crystal & space group & system & theory & vacancy formation energy for the most electronegative species with RPA correction [eV] \\
\hline
strontium arsenate & No. 166 & neutral oxygen-site vacancy & r2SCAN with the RPA's correction & 3.14 \\
HfTiC & No. 12 & neutral carbon-site vacancy & r2SCAN with the RPA's correction & 2.74 \\
FeB-type titanium monosilicide & No. 62 & neutral silicon-site vacancy & r2SCAN with the RPA's correction & 2.59 \\
catangasite (CTGS) & - & neutral oxygen-site vacancy & r2SCAN with the RPA's correction & 5.16 \\
WMo & No. 227 & neutral tungsten-site vacancy & r2SCAN with the RPA's correction & 3.65 \\
HfNb5C6 & C2/m & neutral C vacancy & r2SCAN with the RPA's correction & 0.34 \\
Ruddlesden-Popper Ba2ZrO4 & I4/mmm & neutral O vacancy & r2SCAN+rVV10 with the RPA's correction & 6.84 \\
W5N6 & P63/mcm & neutral N vacancy & r2SCAN with the RPA's correction & 3.01 \\
B20 osmium monosilicide & - & neutral silicon-site vacancy & r2SCAN with the RPA's correction & 2.76 \\
B1 vanadium carbide & - & neutral carbon-site vacancy & r2SCAN with the RPA's correction & -0.48 \\
GeSi7 & No. 215 & neutral germanium-site vacancy & r2SCAN with the RPA's correction & 4.16 \\
Y5ZrN6 & No. 12 & neutral nitrogen-site vacancy & r2SCAN with the RPA's correction & 4.17 \\
magnesium hafnate & No. 161 & neutral oxygen-site vacancy & r2SCAN with the RPA's correction & 7.32 \\
NiPdSi2 & P21/m & neutral Si vacancy & r2SCAN with the RPA's correction & 1.21 \\
rock-salt HfN & Fm-3m & neutral N vacancy & r2SCAN with the RPA's correction & 3.34 \\